{"compound": "(11-20)-oriented Cd1 In1 P1 S1 surface", "space_group": "R3m, No. 160", "method": "r2SCAN", "γ_surf [J/m^2]": 0.58}
{"compound": "La1 S3 Sb1", "space_group": "Pnma, No. 62", "method": "r2SCAN", "ε_elec from r2SCAN": 8.57}
{"compound": "Cr1 O6 Sc1 Te1", "space_group": "P321, No. 150", "system": "temperature: 300", "method": "HSE06", "remark": "without scattering by spins", "lattice contribution to the thermal conductivity at room temperature, maximum over all directions (Boltzmann transport, HSE06) [W/m·K]": 13.78, "average isotopically pure lattice thermal conductivity at room temperature (BTE, HSE06) [W/m·K]": 13.66, "κL along a at room temperature (HSE06, BTE) [W/m·K]": 13.78, "lattice thermal conductivity κb at room temperature from HSE06 BTE calculations [W/m·K]": 13.78, "c-axis κl at room temperature obtained by solving the BTE at the HSE06 level [W/m·K]": 12.81}
{"compound": "Ba1 Ge1 Li2 Te4", "space_group": "I-42m, No. 121", "method": "HSE06", "total magnetic moment per atom [μ_B/atom]": 0.00}
{"compound": "(-221)-oriented Fe4 Ga1 Mn1 surface", "space_group": "P-1, No. 2", "method": "r2SCAN", "electron work function [eV]": 4.59}
{"compound": "barium tritelluride (BaTe3)", "space_group": "P-42_1m, No. 113", "system": "wavelength: 980, thickness: 1500, diameter: 20, bias: 2, gap: HSE06, bands: hse06, hole mobility: 40", "method": "AMSET (on HSE06's bands)", "remark": "with an input set by hand", "μn (photodiode) [cm²/(V s)]": 27.8}
{"compound": "AuGaTeS", "space_group": "Cc", "method": "r²SCAN+rVV10", "calculated density [g/cc]": 7.04, "decomposition energy ΔEd (compound minus competing phases) [meV atom⁻¹]": 98, "cohesion energy [eV per atom]": 3.46}
{"compound": "Li3 Nb12 O31", "space_group": "Pm, No. 6", "method": "r2SCAN", "atomic volume [A^3/atom]": 12.8}
{"compound": "Li2Co3NbO8", "space_group": "P63mc", "system": "(10-10) surface, no spin", "method": "r²SCAN+U", "γ_surf [J/m^2]": 1.14}
{"compound": "cubic sodium selenoantimonate", "space_group": "I-43m, No. 217", "method": "HSEsol, of the electrons alone, at long wavelengths", "birefringence": 0.000, "refr. index": 2.288}
{"compound": "Mg2 Mn1 O6 Sn1", "space_group": "R3, No. 146", "method": "HSE06", "theoretical Eg^dir [eV]": 4.23, "theoretical Eg^SOC [eV]": 4.14}
{"compound": "Ag2 Cd1 Ge1 Te4", "space_group": "I-4, No. 82", "method": "r²SCAN+rVV10", "atomic volume [A^3/atom]": 31.7}
{"compound": "Mg30MnVO32", "space_group": "P4/mmm", "method": "Boltzmann equation in r²SCAN+U", "average phonon linewidth-to-frequency ratio at room temperature from the Boltzmann transport equation with r2SCAN+U [%]": 0.78}
{"compound": "MnMoTeO6", "space_group": "P21212", "method": "r²SCAN+U+rVV10", "theoretical band gap [eV]": 2.38}
{"compound": "Al1 Cd1 Sb1 Te1", "space_group": "Pca2_1, No. 29", "system": "temperature: 300", "method": "r2SCAN", "κL,c(300 K) from DFT (r2SCAN) + phonon BTE [W/m·K]": 5.07}
{"compound": "scheelite-type yttrium arsenate", "method": "Boltzmann equation in r²SCAN", "wave-like tunneling fraction of the lattice thermal conductivity at room temperature from the Boltzmann transport equation with r2SCAN [%]": 2.59, "ratio of largest to smallest principal lattice thermal conductivity at room temperature from the phonon Boltzmann equation at the r²SCAN level": 1.46, "κ_lat along the lowest-conductivity axis (T = 300 K, BTE, r²SCAN) [W/m·K]": 8.88, "mean fractional phonon linewidth at room temperature from r²SCAN Boltzmann transport calculations [%]": 1.05, "direction-averaged lattice contribution to the thermal conductivity at room temperature from Boltzmann transport theory at the r2SCAN level [W/m·K]": 11.62, "direction-averaged κL (r2SCAN, 300 K, 20 nm grains) [W/m·K]": 5.05}
{"compound": "Ga3 Mn2", "space_group": "P4/m, No. 83", "method": "r2SCAN", "shear modulus G [GPa]": 58, "E [GPa]": 144}
{"compound": "Pb3SnTe4", "space_group": "P4/mmm", "method": "HSE06", "remark": "without spin-orbit coupling", "theoretical band gap [eV]": 0.67}
{"compound": "S2 Sc3 Te2", "space_group": "R-3m, No. 166", "method": "r2SCAN", "shear modulus G [GPa]": 24, "E [GPa]": 58}
{"compound": "(11-20)-oriented Ca1 Ge3 Se4 surface", "space_group": "R3m, No. 160", "method": "r2SCAN", "ionisation energy [eV]": 4.83}
{"compound": "TbAlSi2", "space_group": "P-3m1", "system": "(10-13) surface", "method": "r2SCAN", "electron work function [eV]": 4.16}
{"compound": "Cu2 Mg1 Sn1 Te4", "space_group": "I-42m, No. 121", "system": "temperature: 900, bands: hse06, carriers: electrons, doping: 19", "method": "r²SCAN's bands fitted to HSE06's (with spin-orbit coupling)", "bandgap of the input band structure (HSE06 with SOC) [eV]": 0.75}
{"compound": "Ga4 Se3", "space_group": "Pnnm, No. 58", "method": "AMSET without the carriers' screening of phonons (r²SCAN's bands fitted to HSE06's, with spin-orbit coupling)", "hole mobility at 600 K (AMSET) [cm²/(V s)]": 22, "AMSET power factor S²σ at optimal hole doping at 600 K [μW/(cm K²)]": 3.3, "p-type Seebeck coefficient S (10¹⁹ cm⁻³, 600 K, AMSET) [μV K⁻¹]": 281, "peak p-type ZT at 600 K with an assumed lattice thermal conductivity": 0.18, "μh (AMSET, 600 K, second-best axis) [cm²/(V s)]": 14, "1/τ_POP (holes, pure crystal, 600 K) [per ps]": 156.2}
{"compound": "Na4 P2 Zn1", "space_group": "R-3m, No. 166", "method": "AMSET without the carriers' screening of phonons (r²SCAN's bands fitted to HSE06's, with spin-orbit coupling)", "hole mobility at 900 K (AMSET) [cm²/(V s)]": 2, "AMSET power factor S²σ at optimal hole doping at 900 K [μW/(cm K²)]": 8.3, "p-type Seebeck coefficient S (10¹⁹ cm⁻³, 900 K, AMSET) [μV K⁻¹]": 582, "peak p-type ZT at 900 K with an assumed lattice thermal conductivity": 0.56, "μh (AMSET, 900 K, second-best axis) [cm²/(V s)]": 2, "1/τ_POP (holes, pure crystal, 900 K) [per ps]": 612.7}
{"compound": "Er1 Mn6 Sn6", "space_group": "P6/mmm, No. 191", "method": "r2SCAN", "bulk modulus [GPa]": 65}
{"compound": "Li2 S2 Se1 Sn1", "space_group": "Cmc2_1, No. 36", "method": "HSE06+D3", "theoretical band gap [eV]": 3.24}
{"compound": "Y2AuAl", "space_group": "Amm2", "method": "r2SCAN", "calculated density [g/cc]": 6.85, "decomposition energy ΔEd (compound minus competing phases) [meV atom⁻¹]": 30, "cohesion energy [eV per atom]": 4.51, "D(EF) [per eV per atom]": 0.69}
{"compound": "Ga3 Sr2", "space_group": "Cmcm, No. 63", "method": "r2SCAN", "E_form [eV per atom]": -0.56}
{"compound": "magnesium chromate (MgCrO4)", "space_group": "Cmcm, No. 63", "method": "r²SCAN+rVV10", "calculated density [g/cc]": 3.29, "decomposition energy ΔEd (compound minus competing phases) [meV atom⁻¹]": -99, "cohesion energy [eV per atom]": 5.13}
{"compound": "Ca2Al3O6F", "space_group": "P-1", "method": "the Bethe-Salpeter equation for an X-ray absorption spectrum (on r²SCAN's bands)", "remark": "at one of O's 12 sites", "O K-edge XANES first-peak cross section (BSE) [Mb]": 1.71}
{"compound": "Nb1 Ni2 Sc1 Sn2", "space_group": "I-42d, No. 122", "system": "temperature: 300, grain: 20", "method": "Boltzmann equation in r²SCAN+rVV10", "direction-averaged lattice contribution to the thermal conductivity at room temperature from Boltzmann transport theory at the r2SCAN level [W/m·K]": 13.10, "κ_lat along the lowest-conductivity axis (T = 300 K, BTE, r²SCAN) [W/m·K]": 12.54, "ratio of largest to smallest principal lattice thermal conductivity at room temperature from the phonon Boltzmann equation at the r²SCAN level": 1.07, "mean fractional phonon linewidth at room temperature from r²SCAN Boltzmann transport calculations [%]": 0.60, "wave-like tunneling fraction of the lattice thermal conductivity at room temperature from the Boltzmann transport equation with r2SCAN [%]": 3.00, "orientationally averaged lattice contribution to the thermal conductivity for a crystallite size of 20 nm at room temperature (vdW-corrected r2SCAN) [W/m·K]": 4.06}
{"compound": "VCoSb", "space_group": "F-43m", "method": "r2SCAN", "ratio of the second-largest to the largest principal plasma energy": 1, "integrated solar absorptance A_sol of an optically flat surface [%]": 53, "daylight transmittance at a film thickness of 200 nm [%]": 0.00, "−ε′/ε″ (555 nm)": 0.00, "reflectance at 555 nm [%]": 47, "polarization-dependent reflectance difference (555 nm) [points]": 0}